Calculated properties

Calculations on C6H10NO5P [P-1] with r2SCAN+rVV10 yield a distance to the next valence band of 0.03 eV.

With r2SCAN, we obtain for YSc$_{2}$AlS$_{6}$ [R3] a distance to the next valence band of 0.00 eV.

With r2SCAN+rVV10, we obtain for C$_{18}$H$_{6}$Mg$_{3}$O$_{12}$ [R$\bar{3}$] a distance to the next valence band of 0.00 eV.

Calculations on K$_{4}$Zr$_{5}$O$_{12}$ [P$\bar{3}$m1] with r2SCAN yield a distance to the next valence band of 0.12 eV.

With r2SCAN+rVV10, we obtain for K2Ta3Cl9 [C2/m] a distance to the next valence band of 1.02 eV.

Calculations on KNa2AuO2 [Pnnm] with r2SCAN yield a distance to the next valence band of 0.00 eV.

With r2SCAN+rVV10, we obtain for S3SrTe [Pnma] a distance to the next valence band of 0.00 eV.

With r2SCAN, we obtain for Li2BaV2O7 [R32] a distance to the next valence band of 0.03 eV.

Calculations on CsSr$_{2}$Br$_{5}$ [Immm] with r2SCAN+rVV10 yield a distance to the next valence band of 0.12 eV.

Calculations on NdBO3 [P-1] with r2SCAN yield a distance to the next valence band of 0.08 eV.

With r2SCAN, we obtain for RbMg$_{2}$Zn$_{2}$P$_{3}$ [R$\bar{3}$m] a distance to the next valence band of 0.00 eV.

With r2SCAN+rVV10, we obtain for Tl$_{3}$Sm$_{2}$BiSe$_{6}$ [C2/m] a distance to the next valence band of 1.04 eV.

Calculations on K$_{2}$LiLuSb$_{2}$ [Ibam] with r2SCAN+rVV10 yield a distance to the next valence band of 0.58 eV.

With r2SCAN+rVV10, we obtain for CH$_{6}$N$_{2}$ [P2$_{1}$/c] a distance to the next valence band of 0.00 eV.

With r2SCAN+rVV10, we obtain for Rb$_{2}$TeI$_{4}$Br$_{2}$ [C2/m] a distance to the next valence band of 0.25 eV.

With r2SCAN, we obtain for NaAl(CO3)(OH)2 [Imma] a distance to the next valence band of 0.03 eV.